1. GaRu₄V₂Si (P4₂/mmc): LDA (VWN) (remark: doubtful: it includes the strain energy of another functional's geometry) ΔH_mix relative to VRu₂Ga (P42/mmc) and VRu₂Si (P42/mmc) -19.39 meV/atom